DFT results

Within r2SCANh, LaPaSe4 [No. 166] is found to have a theoretical electronic band gap of 2.15 eV.
Ba2OTe [No. 129] was studied in a thermal average over PBEsol's bands (fitted to HSE06's, with spin-orbit coupling), where its m*_h,cond (HSE06 bands) equals 0.959 m_e.
Within DFT-PBEsol, a Zr2Ge(3 3 2) slab [No. 140] is found to have a WF of 3.99 eV.
Mn2Pd3 [I4/mmm] was studied in DFT-r2SCAN, where its cell volume per atom equals 14.8 Å3/atom.
Within r2SCAN+rVV10, Sn2MoO5 [No. 14] is found to have a B_0 of 30 GPa.
Within isotropic Eliashberg theory in r2SCAN, Sc4ZrN4 [No. 87] is found to have a superconducting critical temperature T_c (isotropic Migdal–Eliashberg, r2SCAN, with any spin–orbit coupling correction) of 0.0 K.
CrAs [No. 194] was studied in DFT-r2SCAN, where its modulus of rigidity (G) equals 68 GPa.
Y2Zr2N3 [No. 166] was studied in DFT-PBEsol (remark: the magnetic order is undecided), where its maximum on-site magnetic moment equals 0.04 μ_B, its net magnetization equals 0.04 T and its absolute value of the spin polarization at E_F equals 21 %.
Within r2SCAN+rVV10, MgZn4S5 [P3m1] is found to have a B_0 of 76 GPa.
Ca2(O2)Cl2 [No. 12] was studied in DFT-r2SCAN, where its cell volume per atom equals 19.9 Å3/atom.
Ba2GdCu3O6 [No. 123] (temperature: 300) was studied in DFT-HSE06, where its fractional four-phonon scattering rate Γ_4/Γ_tot of heat-carrying phonons at 300 K from the HSE06 Boltzmann transport equation (BTE) equals 9.9 % and its phonon mean free path at 50% cumulative lattice thermal conductivity at 300 K (BTE, HSE06) equals 13.1 nm.
Within DFT-HSE06, HgZn3Se4 [No. 31] is found to have a theoretical electronic band gap of 1.60 eV.
Within DFT-r2SCAN, a Ti5InAl4(1 0 5) slab [No. 123] is found to have a γ_surf of 1.72 J/m2.
Within HSE06+D3, GaSiTe [R-3m] is found to have a directionally averaged lattice thermal conductivity κ_L of the isotopically pure crystal at 300 K from the HSE06 phonon BTE of 25.71 W m-1 K-1.
Ti2ZnN [No. 63] was studied in DFT-r2SCAN, where its formation energy per atom equals -1.18 eV/atom.
Within r2SCAN+rVV10, BaZr(AsO4)2 [C2/m] is found to have a ρ_calc of 4.49 g/cc, an energy relative to competing phases of 4 meV/atom and a cohesive energy of 5.52 eV/atom.
Within DFT-r2SCAN, ZrNb2Pd9 [I4/mmm] is found to have a phonon-limited resistivity at 300 K along the most conductive direction (r2SCAN, with any spin-orbit correction) of 9.40 uOhm cm.
Within DFT-r2SCAN, CsPt2P2 [No. 139] is found to have a cell volume per atom of 24.6 Å3/atom.
Within DFT-HSE06, V4O5F7 [No. 1] (remark: without scattering by spins) is found to have a κ_ph(300 K) along a from HSE06 Boltzmann transport calculations of 4.53 W m-1 K-1, a lattice thermal conductivity along the b axis at 300 K from the Boltzmann transport equation with HSE06 of 4.81 W m-1 K-1, a lattice part of the thermal conductivity parallel to c at 300 K (Boltzmann transport theory, HSE06 hybrid DFT) of 3.62 W m-1 K-1, a directionally averaged lattice thermal conductivity κ_L of the isotopically pure crystal at 300 K from the HSE06 phonon BTE of 4.40 W m-1 K-1 and a lattice thermal conductivity along the most conductive direction at 300 K from the Boltzmann transport equation with HSE06 of 5.25 W m-1 K-1.
an YAgTe2(1 0 1) slab [No. 113] was studied in r2SCAN+rVV10, where its γ_surf equals 0.61 J/m2.
Within DFT-r2SCAN, ZrRhCu [No. 63] is found to have a net magnetization of 0.00 μB/atom.
B19 AuCd [Pmma] was studied in DFT-r2SCAN, where its ρ_calc equals 13.65 g/cc, its energy relative to competing phases equals -2 meV/atom, its cohesive energy equals 2.46 eV/atom and its DOS at the Fermi level equals 0.25 per eV per atom. Measurements on AuCd (trigonal, P31m) find a density of 14.02 g/cm³ (298 K, X-ray density, X-ray diffraction).
Within AMSET without the carriers' screening of phonons (r2SCAN's bands fitted to HSE06's, with spin-orbit coupling), BiAl2S4 [No. 126] is found to have a polar optical phonon (POP) fraction of intrinsic electron scattering at 900 K of 98 %, an n-type power factor anisotropy at 900 K (AMSET, best-axis peak over worst-axis value at the same doping) of 1.3, a (S²σ)_max along the best-performing axis (n-type, T = 900 K, AMSET) of 1.2 μW/(cm K²), an electrical conductivity σ calculated with AMSET for 10¹⁹ cm⁻³ electron doping at 900 K of 1 S/cm and an electron drift mobility μ computed using AMSET at a carrier density of 10¹⁹ cm⁻³ and 900 K of 1 cm²/Vs.
Within DFT-r2SCAN, huntite-type CeSc3(BO3)4 is found to have a B_0 of 162 GPa.
Within DFT-r2SCAN, SiTeS [No. 14] is found to have a ρ_calc of 3.32 g/cc, an energy relative to competing phases of 25 meV/atom and a cohesive energy of 3.69 eV/atom.
a pyrochlore Sc2Ge2O7(1 1 1) slab was studied in DFT-r2SCAN (remark: may be polar), where its γ_surf equals 1.94 J/m2.
Within DFT-r2SCAN, MgRuO4 [No. 13] is found to have a modulus of rigidity (G) of 67 GPa and a tensile modulus of 174 GPa.
Gd2Ni7 [R-3m] was studied in DFT-r2SCAN, where its maximum on-site magnetic moment equals 7.12 μ_B, its net magnetization equals 1.16 T, its absolute value of the spin polarization at E_F equals 51 % and its energy by which FM order is favored over the best competing order equals -30 meV per magnetic atom. Measurements on Gd2Ni7 (phase not stated) find a saturation moment per atom of 1.406 μB (probably not fully saturated).
Within r2SCAN+U, LiLa4NiO8 [No. 65] is found to have a modulus of rigidity (G) of 82 GPa and a tensile modulus of 207 GPa.
Zn4OS3 [No. 215] was studied in DFT-r2SCAN, where its ρ_calc equals 4.47 g/cc, its energy relative to competing phases equals 79 meV/atom and its cohesive energy equals 3.27 eV/atom.
Within r2SCAN+rVV10, a cubic Cs2AgSbBr6(3 3 1) slab is found to have a γ_surf of 0.28 J/m2.
LiTbSe2 [No. 166] was studied in DFT-r2SCAN, where its cell volume per atom equals 23.3 Å3/atom.